Simulation summary

Within r2SCAN+D3(BJ), C<sub>2</sub>BiO<sub>3</sub> (space group C2/m, #12) is found to have an enthalpy of formation of -0.92 eV atom⁻¹.

ordered LiIn<sub>0.5</sub>Al<sub>0.5</sub>Se<sub>0.5</sub>S<sub>1.5</sub> (space group P1, #1) was studied in DFT-r2SCAN, where its cell parameter a equals 5.683 Å, its lattice parameter b equals 5.741 Å, its unit-cell edge length c equals 6.728 Å, its crystallographic density D<sub>x</sub> equals 3.109 g/cc and its mean nearest-neighbor separation equals 2.349 Å.

GeInSbSe (space group P3m1, #156) was studied in BEEF-vdW, where its calculated minimum direct band gap equals 0.547 eV.

Within DFT-r2SCAN, ZrIr2Zn (space group P4/mmm) is found to have a lowest optical-branch frequency at the BZ center (negative for an imaginary mode) of 121.5 cm^-1.

PtNiCu6 (space group P4/mmm) was studied in AM05, where its enthalpy of formation equals -0.05 eV atom⁻¹.

Ti<sub>3</sub>TeO<sub>5</sub> (space group P31m, #157) was studied in HSE06+D3, where its calculated minimum direct band gap equals 2.612 eV.

ordered Cd<sub>0.6</sub>Mg<sub>0.4</sub>S<sub>0.2</sub>Te<sub>0.8</sub> (space group R3m, #160) was studied in PET-OMAD-S+D3(BJ) (machine-learned potential), where its enthalpy of formation equals -0.53 eV atom⁻¹.

Sc<sub>4</sub>Se<sub>3</sub>SCl<sub>4</sub> (space group Fmm2, #42) was studied in rVV10, where its volume equals 24.6 A^3/atom.

Within SevenNet-0 (machine-learned potential), ScPt8 (space group I4/mmm) is found to have an elastic modulus C<sub>44</sub> of 51.33 GPa, an isotropic Poisson ratio (VRH) of 0.411, a polycrystalline longitudinal sound velocity of 3.721 km/s, a speed of sound (shear waves, polycrystal) of 1.443 km/s and a θ<sub>D</sub> from elastic constants of 193.8 K.

rutile vanadium(IV) oxide (space group P4<sub>2</sub>/mnm, #136) was studied in HSE12s, where its lowest optical-branch frequency at the BZ center (negative for an imaginary mode) equals -124.5 cm^-1.

NbAu<sub>2</sub>Zn<sub>3</sub> (space group P4/mmm, #123) was studied in AM05, where its volume equals 15.4 A^3/atom.

Within MN15-L, Li<sub>2</sub>TlAlSe<sub>4</sub> (space group I-4, #82) is found to have a harmonic average of the effective mass of holes over crystal directions of 0.590 mₑ.

RuCuTi<sub>2</sub> (space group Fm-3m, #225) was studied in PET-OMAD-S (machine-learned potential), where its volume equals 14.1 A^3/atom.

Ba2FeAuN (space group P4/mmm) was studied in DFT-r2SCAN, where its enthalpy of formation equals -0.54 eV atom⁻¹.

Within DFT-r2SCAN, Na<sub>2</sub>AsInTe<sub>4</sub> (space group P2/m, #10) (remark: doubtful) is found to have a harmonic average of the effective mass of holes over crystal directions of 0.425 mₑ.

Within DFT (LDA), Rb<sub>2</sub>CdF<sub>2</sub>Cl<sub>2</sub> (space group I4/mmm, #139) is found to have an effective mass of electrons of 0.45 mₑ.

Within DFT-r2SCAN, ordered Hf<sub>0.75</sub>Zr<sub>0.25</sub>S<sub>2</sub> (space group P2/m, #10) (remark: without LO-TO splitting) is found to have a highest Γ-point phonon frequency of 412 cm^-1.

Within DFT-PBEsol, copper monoxide (space group R3m, #160) is found to have a lowest optical-branch frequency at the BZ center (negative for an imaginary mode) of 56.71 cm^-1.

palladium (-0.8% biaxial strain in the (110) plane) was studied in WC, where its calculated band-gap energy equals 0.00 eV. In the lab, unstrained Pd (Fm-3m) shows a band gap of 0 eV (a metal, no gap).

YPtAuAg (space group I-4m2, #119) (-0.5% uniaxial strain along [001]) was studied in r2SCAN+rVV10, where its volume equals 18.4 A^3/atom.

Within OFR2, La<sub>2</sub>LiZnSi<sub>2</sub> (space group P-6m2, #187) (on the lattice of La2CuZnSi2) is found to have a DOS near E<sub>F</sub> (about ±0.2 eV) of 0.705 states/eV per atom.

LuAl<sub>2</sub>N<sub>3</sub> (space group Imm2, #44) was studied in DFT-HSE06 (remark: without LO-TO splitting), where its highest Γ-point phonon frequency equals 709 cm^-1.

CrFeCoSi (space group F-43m, #216) was studied in DFT-r2SCAN (remark: doubtful; without LO-TO splitting), where its highest Γ-point phonon frequency equals 335 cm^-1.

Within DFT (LDA), Ti<sub>3</sub>Ag<sub>5</sub> (space group Amm2, #38) is found to have a magnetic moment per atom of 0.24 μB/atom.